Calculated properties

crystal	symmetry	system	method	remark	result
NiAs-type BiPt	-	-	PBEsol + Boltzmann transport with electron-phonon scattering	the same calculation in r2SCAN missed its lab check on Hall coefficients for a constant mean free path	ordinary RH (B ∥ a, B → 0, 295 K) -0.935 ×10⁻¹⁰ m³/C; ordinary part of the weak-field Hall coefficient at 295 K for H//c (RH < 0 if electron-like) -0.812 ×10⁻¹⁰ m³/C; ordinary RH at 295 K (low-field limit, directional average, negative if electron-like) -0.894 ×10⁻¹⁰ m³/C; lattice-scattering-limited Hall mobility at 295 K based on averages over directions 8.3 cm2/V·s
Ni3Ti-type Pt3Zr	-	r2SCAN structure	LAK + Boltzmann transport with a constant relaxation time	the same calculation in r2SCAN missed its lab check on Hall coefficients for a constant mean free path; a component's sign depends on the scattering that is assumed; so anisotropic that a polycrystal's value can lie far from the mean	ordinary RH (B ∥ a, B → 0, 295 K) 18.8 ×10⁻¹⁰ m³/C; ordinary part of the weak-field Hall coefficient at 295 K for H//c (RH < 0 if electron-like) 62.1 ×10⁻¹⁰ m³/C; ordinary RH at 295 K (low-field limit, directional average, negative if electron-like) 33.2 ×10⁻¹⁰ m³/C
Pb2Y	No. 63	r2SCAN structure, axes c < a < b	r2SCAN + Boltzmann transport with a constant mean free path	this method missed its lab check; a component's sign depends on the scattering that is assumed; the bands' parts of the mean Hall coefficient nearly cancel, so unequal scattering could change even its sign	ordinary RH (B ∥ a, B → 0, 295 K) -0.327 ×10⁻¹⁰ m³/C; initial slope dρ_H/dB of the ordinary Hall resistivity for B ∥ b at 295 K (negative if electron-like) -0.865 ×10⁻¹⁰ m³/C; ordinary part of the weak-field Hall coefficient at 295 K for H//c (RH < 0 if electron-like) 0.305 ×10⁻¹⁰ m³/C; ordinary RH at 295 K (low-field limit, directional average, negative if electron-like) -0.296 ×10⁻¹⁰ m³/C
β-Si2Sr	No. 141	r2SCAN structure	LAK + Boltzmann transport with a constant mean free path	the same calculation in r2SCAN missed its lab check; a component's sign depends on the scattering that is assumed	ordinary RH (B ∥ a, B → 0, 295 K) 2.66 ×10⁻¹⁰ m³/C; ordinary part of the weak-field Hall coefficient at 295 K for H//c (RH < 0 if electron-like) -1.01 ×10⁻¹⁰ m³/C; ordinary RH at 295 K (low-field limit, directional average, negative if electron-like) 1.44 ×10⁻¹⁰ m³/C
B13C2	No. 166	r2SCAN structure	HSE06 + Boltzmann transport with a constant relaxation time	the same calculation in r2SCAN missed its lab check on Hall coefficients for a constant mean free path	ordinary RH (B ∥ a, B → 0, 295 K) 1.12 ×10⁻¹⁰ m³/C; ordinary part of the weak-field Hall coefficient at 295 K for H//c (RH < 0 if electron-like) 0.410 ×10⁻¹⁰ m³/C; ordinary RH at 295 K (low-field limit, directional average, negative if electron-like) 0.885 ×10⁻¹⁰ m³/C
W5Si3	I4/mcm	r2SCAN structure	LAK + Boltzmann transport with a constant mean free path	the same calculation in r2SCAN missed its lab check; a component's sign depends on the scattering that is assumed	ordinary RH (B ∥ a, B → 0, 295 K) -4.55 ×10⁻¹⁰ m³/C; ordinary part of the weak-field Hall coefficient at 295 K for H//c (RH < 0 if electron-like) -0.768 ×10⁻¹⁰ m³/C; ordinary RH at 295 K (low-field limit, directional average, negative if electron-like) -3.29 ×10⁻¹⁰ m³/C
Ti2Cd	I4/mmm	r2SCAN structure	HSE06 + Boltzmann transport with a constant relaxation time	the same calculation in r2SCAN missed its lab check on Hall coefficients for a constant mean free path; a component's sign depends on the scattering that is assumed	ordinary RH (B ∥ a, B → 0, 295 K) 13.0 ×10⁻¹⁰ m³/C; ordinary part of the weak-field Hall coefficient at 295 K for H//c (RH < 0 if electron-like) 2.58 ×10⁻¹⁰ m³/C; ordinary RH at 295 K (low-field limit, directional average, negative if electron-like) 9.55 ×10⁻¹⁰ m³/C
B2 InY	-	r2SCAN structure	r2SCAN+SOC + Boltzmann transport with a constant mean free path	the same calculation in r2SCAN missed its lab check	weak-field ordinary Hall coefficient at 295 K -6.16 ×10⁻¹⁰ m³/C